First-principles data

r2SCAN meta-GGA gives Rb2SbBrCl4 (space group Cm) an electronic part of the relative permittivity at the r²SCAN level of 3.00. r2SCAN meta-GGA gives Ca$_4$OCl$_6$ (space group P6$_3$mc) an electronic part of the relative permittivity at the r²SCAN level of 3.12. r2SCAN meta-GGA predicts that NbIBr$_3$ (space group C2) has an electronic part of the relative permittivity at the r²SCAN level of 6.00. r2SCAN meta-GGA gives TaI$_3$Br (space group C2/m) an electronic part of the relative permittivity at the r²SCAN level of 6.19. r2SCAN meta-GGA predicts that MgZn$_2$S$_3$ (magnesium zinc sulfide) (space group Imm2) has an electronic part of the relative permittivity at the r²SCAN level of 4.80. r2SCAN meta-GGA gives bismuth oxysulfide (space group Pnnm) an electronic part of the relative permittivity at the r²SCAN level of 9.52. r2SCAN meta-GGA predicts that BiAs2Te3I3 (space group P31m) has an electronic part of the relative permittivity at the r²SCAN level of 12.24. r2SCAN meta-GGA gives Tl$_2$AgAsS$_4$ (space group I$\bar{4}$2m) an electronic part of the relative permittivity at the r²SCAN level of 7.42.